Simulation summary

MACE-MPA-0 (machine-learned potential) run on Ca6 Ga1 Zn5 (No. 65), neutral vacancy on the Zn sublattice (site 1 of 3), 36-atom cell, from the pure elements finished: formation energy = 0.7 eV
DFT (PBEsol) run on Hg2 S1 Se1 (No. 122), substitutional As impurity at the Se site, 1 in 10 finished: substitution energy E_sub = 1.2 eV
DFT (PBEsol) run on Ga5 Ir1 Zr3 (No. 189) finished: atomic volume = 17 Å³/atom
HISS run on Ag1 Al2 Cu1 Ta2 (No. 6), substitutional W impurity at the Ta site (next to 2 Ag, 7 Al, 3 Cu and 4 Ta), 1 in 12 (remark: doubtful: the average over energy may be far from the value at the Fermi level itself, and can even change the other way) finished: DOS within ~0.4 eV of E_F = 0.349 states/eV per atom
r²SCAN+rVV10 run on Mg2 O4 Zr1 (No. 12) finished: atomic volume = 13 Å³/atom
r2SCAN meta-GGA run on Pd2Si (P31m), Sb substituting for Pd (4-fold site), 1 in 18 finished: c = 3.434 Å, average bond length at the dopant site (4 nearest neighbors) = 2.730 Å, relative change in volume per atom = 4.662 %
r²SCAN-L run on Al1 Mo5 Pt1 Ti1 (No. 25) finished: atomic volume = 16 Å³/atom
r²SCAN-L run on Al12 Mn1 (No. 204) finished: DOS within ~0.4 eV of E_F = 0.299 states/eV per atom